DFT results

[HSE06 on r2SCAN geometries] amorphous In-Ga-Zn oxide (In:Ga:Zn = 1:1:2), O atom (bonded to 2 Ga and 1 Zn; to 1 In, 2 Ga and 1 Zn without the defect; 3.02 Å from the defect) at interstitial H (charge -1; as a hydroxyl; nearest metals Ga at 2.3 Å, Zn at 2.5 Å, Ga at 2.5 Å, Ga at 2.8 Å and Zn at 3.0 Å) (remark: such values missed their lab check; a learned potential made the glass; metals trap two of the electrons, and in HSE06 such forms are almost never as stable as charge +1; includes a lasting rearrangement of the glass): ¹⁷O quadrupolar coupling constant C_Q = 5.25 MHz
[HSE06 on r2SCAN geometries] In-Ga-Zn oxide (amorphous, 2:3:1 metal atomic ratio), O atom (bonded to 2 In and 1 Ga; 3.57 Å from the defect) at an O vacancy holding one H (charge -1; as H on metal; the missing O was bonded to 3 In; nearest metals In at 1.8 Å, In at 2.3 Å, In at 2.5 Å, Zn at 2.9 Å and Ga at 3.0 Å) (remark: such values missed their lab check; a learned potential made the glass; metals trap two of the electrons, and in HSE06 such forms are almost never as stable as charge +1): ¹⁷O quadrupolar coupling constant C_Q = 4.65 MHz
[HSE06 on r2SCAN geometries] amorphous In-Ga oxide (In:Ga = 3:1), O atom (bonded to 3 In and 1 Ga at 1.85 to 2.52 Å), defect-free, quenched sample 7 (remark: such values missed their lab check; a learned potential made the glass; the sign means little, as η is near 1): ¹⁷O quadrupolar coupling constant C_Q = 3.35 MHz
[DFT-r2SCAN] amorphous In-Ga oxide (In:Ga = 2:1), O atom (bonded to 2 In and 1 Ga; 2.59 Å from the defect) at an O vacancy with one H 4.3 Å away (charge -1; as H on metal; the missing O was bonded to 2 In and 1 Ga; the metals nearest to the vacant site are In at 1.8 Å, In at 2.0 Å, In at 2.2 Å, In at 2.3 Å and In at 3.8 Å) (remark: such values missed their lab check; a learned potential made the glass; it may ionize in a larger cell; metals trap two of the electrons, and in HSE06 such forms are almost never as stable as charge +1): ¹⁷O quadrupolar coupling constant C_Q = 5.07 MHz, asymmetry parameter η of the electric field gradient tensor = 0.69
[LAK on r2SCAN geometries] amorphous In-Zn mixed oxide with a molar In-to-Zn ratio of 2:1, O atom (bonded to 2 In and 2 Zn; 3.71 Å from the defect) at an O vacancy holding one H (charge +1; as H on metal; the missing O was bonded to 3 In and 1 Zn; nearest metals In at 2.1 Å, In at 2.2 Å, In at 2.5 Å, Zn at 2.7 Å and In at 3.6 Å) (remark: such values missed their lab check; a learned potential made the glass; includes a lasting rearrangement of the glass): ¹⁷O quadrupolar coupling constant C_Q = -2.68 MHz
[HSE06 on r2SCAN geometries] amorphous In-Zn oxide (In:Zn = 1:1), O atom (bonded to 2 In and 2 Zn at 2.00 to 2.20 Å), defect-free, quenched sample 7 (remark: such values missed their lab check; a learned potential made the glass): ¹⁷O quadrupolar coupling constant C_Q = -1.10 MHz
[HSE06 on r2SCAN geometries] amorphous form of Ga₂O₃, O atom (bonded to 3 Ga; 2.65 Å from the defect) at an O vacancy holding two H (charge 0; as two H on metals; the missing O was bonded to 3 Ga; nearest metals Ga at 1.9 Å, Ga at 2.2 Å, Ga at 2.6 Å, Ga at 2.7 Å and Ga at 2.9 Å) (remark: such values missed their lab check; a learned potential made the glass): ¹⁷O quadrupolar coupling constant C_Q = 4.75 MHz
[LAK on r2SCAN geometries] amorphous Ga-Zn mixed oxide with a molar Ga-to-Zn ratio of 2:1, O atom (bonded to 2 Ga and 1 Zn; 3.19 Å from the defect) at interstitial H (charge -1; as H on metal; nearest metals Ga at 1.6 Å, Ga at 3.3 Å, Ga at 3.4 Å, Ga at 3.5 Å and Ga at 3.5 Å) (remark: such values missed their lab check; a learned potential made the glass; usually not the lowest form at this charge; the sign means little, as η is near 1): ¹⁷O quadrupolar coupling constant C_Q = 4.53 MHz
[DFT-r2SCAN] In-Ga-Zn oxide (amorphous, 1:4:1 metal atomic ratio), O atom (bonded to 3 Ga at 1.87 to 2.03 Å), defect-free, quenched sample 8 (remark: such values missed their lab check; a learned potential made the glass): ¹⁷O quadrupolar coupling constant C_Q = 5.85 MHz, asymmetry parameter η of the electric field gradient tensor = 0.17
[HSE06 on r2SCAN geometries] amorphous Ga-Zn mixed oxide with a molar Ga-to-Zn ratio of 5:1, O atom (bonded to 1 Ga and 2 Zn; 2.98 Å from the defect) at an O vacancy with one H 2.9 Å away (charge -1; as H on metal; the missing O was bonded to 3 Ga; the metals nearest to the vacant site are Ga at 1.6 Å, Ga at 1.6 Å, Ga at 2.1 Å, Ga at 3.4 Å and Ga at 3.4 Å) (remark: such values missed their lab check; a learned potential made the glass; metals trap two of the electrons): ¹⁷O quadrupolar coupling constant C_Q = 5.36 MHz
[HSE06 on r2SCAN geometries] amorphous In-Zn mixed oxide with a molar In-to-Zn ratio of 1:2, O atom (bonded to 2 In and 2 Zn; 3.65 Å from the defect) at an O vacancy holding one H (charge +1; as H on metal; the missing O was bonded to 4 Zn; nearest metals Zn at 1.9 Å, Zn at 1.9 Å, Zn at 2.4 Å, Zn at 3.1 Å and Zn at 3.2 Å) (remark: such values missed their lab check; a learned potential made the glass; the sign means little, as η is near 1): ¹⁷O quadrupolar coupling constant C_Q = 2.20 MHz
[LAK on r2SCAN geometries] In-Ga-Zn oxide (amorphous, 3:1:1 metal atomic ratio), O atom (bonded to 3 In; 2.91 Å from the defect) at an O vacancy (charge 0; the missing O was bonded to 4 In; nearest metals In at 1.9 Å, In at 2.3 Å, In at 2.6 Å, In at 2.6 Å and In at 2.8 Å) (remark: such values missed their lab check; a learned potential made the glass; it may ionize in a larger cell): ¹⁷O quadrupolar coupling constant C_Q = 5.81 MHz
[DFT-r2SCAN] amorphous In-Ga oxide (In:Ga = 1:5), O atom (bonded to 2 In and 1 Ga; 3.89 Å from the defect) at interstitial H (charge +1; as a hydroxyl; nearest metals Ga at 2.4 Å, Ga at 2.5 Å, Ga at 2.6 Å, Ga at 2.8 Å and Ga at 3.1 Å) (remark: such values missed their lab check; a learned potential made the glass; includes a lasting rearrangement of the glass): ¹⁷O quadrupolar coupling constant C_Q = 5.09 MHz, asymmetry parameter η of the electric field gradient tensor = 0.79
[DFT-r2SCAN] In-Ga-Zn oxide (amorphous, 10:1:1 metal atomic ratio), O atom (bonded to 2 In and 1 Ga; 3.57 Å from the defect) at interstitial H (charge +1; as a hydroxyl; nearest metals In at 2.8 Å, Zn at 2.8 Å, In at 2.9 Å, Ga at 3.4 Å and In at 3.7 Å) (remark: such values missed their lab check; a learned potential made the glass; includes a lasting rearrangement of the glass): ¹⁷O quadrupolar coupling constant C_Q = 5.61 MHz, asymmetry parameter η of the electric field gradient tensor = 0.40
[LAK on r2SCAN geometries] In-Ga-Zn oxide (amorphous, 3:2:1 metal atomic ratio), O atom (neighbours Zn at 1.86 Å (which has 4 O), In at 2.07 Å (5 O), In at 2.09 Å (5 O); 1.98 Å from the defect) at an O vacancy (charge +2; the missing O was bonded to 2 In, 1 Ga and 1 Zn; nearest metals In at 2.5 Å, Zn at 2.5 Å, In at 2.6 Å, Ga at 3.1 Å and Ga at 3.1 Å) (remark: such values missed their lab check; a learned potential made the glass): ¹⁷O quadrupolar coupling constant C_Q = 4.41 MHz, asymmetry parameter η of the electric field gradient tensor = 0.34
[HSE06 on r2SCAN geometries] amorphous In-Zn mixed oxide with a molar In-to-Zn ratio of 1:3, O atom (bonded to 1 In and 3 Zn; 3.31 Å from the defect) at two interstitial H from a split H2 (charge 0; as one H on metal and a hydroxyl; the metals nearest to either H are Zn at 1.6 Å, Zn at 1.7 Å, Zn at 2.5 Å, Zn at 2.5 Å and In at 2.7 Å) (remark: such values missed their lab check; a learned potential made the glass; includes a lasting rearrangement of the glass): ¹⁷O quadrupolar coupling constant C_Q = 2.88 MHz
[DFT-r2SCAN] In-Ga-Zn oxide (amorphous, 1:2:1 metal atomic ratio), O atom (bonded to 2 In, 1 Ga and 1 Zn; 3.79 Å from the defect) at interstitial H (charge -1; as a hydroxyl; nearest metals In at 2.7 Å, In at 2.9 Å, Ga at 3.1 Å, Ga at 3.2 Å and In at 3.2 Å) (remark: such values missed their lab check; a learned potential made the glass; metals trap two of the electrons, and in HSE06 such forms are almost never as stable as charge +1; includes a lasting rearrangement of the glass): ¹⁷O quadrupolar coupling constant C_Q = -0.72 MHz, asymmetry parameter η of the electric field gradient tensor = 0.27
[DFT-r2SCAN] In-Ga-Zn oxide (amorphous, 4:1:1 metal atomic ratio), O atom (bonded to 3 In at 2.03 to 2.17 Å), defect-free, quenched sample 6 (remark: such values missed their lab check; a learned potential made the glass): ¹⁷O quadrupolar coupling constant C_Q = 4.75 MHz, asymmetry parameter η of the electric field gradient tensor = 0.18
[LAK on r2SCAN geometries] In-Ga-Zn oxide (amorphous, 1:3:2 metal atomic ratio), O atom (bonded to 2 In, 1 Ga and 1 Zn; 3.40 Å from the defect) at an O vacancy (charge 0; the missing O was bonded to 1 In and 2 Zn; nearest metals Zn at 1.8 Å, In at 1.8 Å, Zn at 1.8 Å, In at 3.4 Å and In at 3.4 Å) (remark: such values missed their lab check; a learned potential made the glass): ¹⁷O quadrupolar coupling constant C_Q = -2.32 MHz
[HSE06 on r2SCAN geometries] amorphous In-Ga mixed oxide with a molar In-to-Ga ratio of 1:2, O atom (bonded to 1 In and 2 Ga; 3.86 Å from the defect) at interstitial H (charge -1; as a hydroxyl; nearest metals Ga at 2.5 Å, Ga at 2.6 Å, In at 2.9 Å, In at 3.1 Å and Ga at 3.3 Å) (remark: such values missed their lab check; a learned potential made the glass; it may ionize in a larger cell; metals trap two of the electrons, and in HSE06 such forms are almost never as stable as charge +1): ¹⁷O quadrupolar coupling constant C_Q = 5.40 MHz
[DFT-r2SCAN] amorphous In-Zn mixed oxide with a molar In-to-Zn ratio of 1:5, O atom (bonded to 3 Zn at 1.93 to 1.96 Å), defect-free, quenched sample 4 (remark: such values missed their lab check; a learned potential made the glass; the sign means little, as η is near 1): ¹⁷O quadrupolar coupling constant C_Q = 4.28 MHz, asymmetry parameter η of the electric field gradient tensor = 0.92
[HSE06 on r2SCAN geometries] amorphous form of In₂O₃, O atom (bonded to 3 In; 2.64 Å from the defect) at interstitial H (charge -1; as H on metal; nearest metals In at 1.7 Å, In at 2.2 Å, In at 2.6 Å, In at 2.8 Å and In at 2.9 Å) (remark: such values missed their lab check; a learned potential made the glass; usually not the lowest form at this charge): ¹⁷O quadrupolar coupling constant C_Q = 3.54 MHz
[LAK on r2SCAN geometries] amorphous Ga-Zn mixed oxide with a molar Ga-to-Zn ratio of 1:2, O atom (bonded to 1 Ga and 3 Zn; 2.88 Å from the defect) at an O vacancy holding one H (charge -1; as H on metal; the missing O was bonded to 1 Ga and 2 Zn; nearest metals Zn at 1.5 Å, Ga at 1.6 Å, Zn at 1.9 Å, Ga at 3.2 Å and Zn at 3.2 Å) (remark: such values missed their lab check; a learned potential made the glass; metals trap two of the electrons, and in HSE06 such forms are almost never as stable as charge +1; the sign means little, as η is near 1): ¹⁷O quadrupolar coupling constant C_Q = -2.02 MHz
[HSE06 on r2SCAN geometries] amorphous Ga-Zn mixed oxide with a molar Ga-to-Zn ratio of 1:1, O atom (bonded to 2 Ga and 1 Zn; 3.72 Å from the defect) at interstitial H (charge +1; as a hydroxyl; nearest metals Ga at 2.4 Å, Zn at 2.6 Å, Ga at 3.2 Å, Zn at 3.4 Å and Zn at 3.6 Å) (remark: such values missed their lab check; a learned potential made the glass; includes a lasting rearrangement of the glass): ¹⁷O quadrupolar coupling constant C_Q = 5.59 MHz
[HSE06 on r2SCAN geometries] amorphous In-Ga-Zn oxide (In:Ga:Zn = 1:1:4), O atom (bonded to 2 In and 2 Zn; 2.76 Å from the defect) (the higher in coupling of 2 such) at an O vacancy holding two H (charge 0; as two H on metals; the missing O was bonded to 2 In and 2 Zn; nearest metals In at 2.0 Å, Zn at 2.1 Å, Zn at 2.2 Å, In at 2.9 Å and Ga at 3.1 Å) (remark: such values missed their lab check; a learned potential made the glass; the sign means little, as η is near 1): ¹⁷O quadrupolar coupling constant C_Q = 3.19 MHz
[HSE06 on r2SCAN geometries] amorphous InGaZnO4, O atom (neighbours In at 2.07 Å (which has 5 O), Zn at 2.08 Å (4 O), In at 2.12 Å (5 O); 2.0 Å from the defect) at an O vacancy with one H 3.5 Å away (charge -1; as H on metal; the missing O was bonded to 3 In and 1 Zn; the metals nearest to the vacant site are Zn at 1.5 Å, Zn at 1.7 Å, Zn at 1.8 Å, Zn at 2.4 Å and Zn at 3.2 Å) (remark: such values missed their lab check; a learned potential made the glass; metals trap two of the electrons, and in HSE06 such forms are almost never as stable as charge +1; includes a lasting rearrangement of the glass; the sign means little, as η is near 1): ¹⁷O quadrupolar coupling constant C_Q = -2.46 MHz, asymmetry parameter η of the electric field gradient tensor = 0.92
[DFT-r2SCAN] amorphous In-Ga-Zn oxide (In:Ga:Zn = 1:3:6), O atom (bonded to 1 In and 3 Zn at 1.96 to 2.11 Å), defect-free, quenched sample 7 (remark: such values missed their lab check; a learned potential made the glass): ¹⁷O quadrupolar coupling constant C_Q = 1.16 MHz, asymmetry parameter η of the electric field gradient tensor = 0.75
[DFT-r2SCAN] amorphous In-Zn oxide (In:Zn = 5:1), O atom (bonded to 4 In; 3.19 Å from the defect) at interstitial H (charge +1; as a hydroxyl; nearest metals In at 2.7 Å, Zn at 2.7 Å, In at 2.8 Å, In at 2.9 Å and In at 3.2 Å) (remark: such values missed their lab check; a learned potential made the glass; includes a lasting rearrangement of the glass): ¹⁷O quadrupolar coupling constant C_Q = -1.43 MHz, asymmetry parameter η of the electric field gradient tensor = 0.68
[DFT-r2SCAN] In-Ga-Zn oxide (amorphous, 2:1:1 metal atomic ratio), O atom (bonded to 2 In and 1 Ga at 1.81 to 2.18 Å), defect-free, quenched sample 8 (remark: such values missed their lab check; a learned potential made the glass): ¹⁷O quadrupolar coupling constant C_Q = 4.42 MHz, asymmetry parameter η of the electric field gradient tensor = 0.28
[HSE06 on r2SCAN geometries] In-Ga-Zn oxide (amorphous, 2:1:3 metal atomic ratio), O atom (bonded to 2 In, 1 Ga and 1 Zn at 1.88 to 2.40 Å), defect-free, quenched sample 7 (remark: such values missed their lab check; a learned potential made the glass; the sign means little, as η is near 1): ¹⁷O quadrupolar coupling constant C_Q = 3.65 MHz
[LAK on r2SCAN geometries] In-Ga-Zn oxide (amorphous, 3:1:2 metal atomic ratio), O atom (bonded to 4 In; 3.60 Å from the defect) at interstitial H (charge -1; as H on metal; nearest metals In at 1.9 Å, In at 2.0 Å, Zn at 2.3 Å, Zn at 2.8 Å and In at 3.2 Å) (remark: such values missed their lab check; a learned potential made the glass; usually not the lowest form at this charge): ¹⁷O quadrupolar coupling constant C_Q = -1.96 MHz
[DFT-r2SCAN] amorphous In-Ga mixed oxide with a molar In-to-Ga ratio of 1:1, O atom (bonded to 1 In and 2 Ga at 1.85 to 2.20 Å), defect-free, quenched sample 8 (remark: such values missed their lab check; a learned potential made the glass): ¹⁷O quadrupolar coupling constant C_Q = 5.64 MHz, asymmetry parameter η of the electric field gradient tensor = 0.29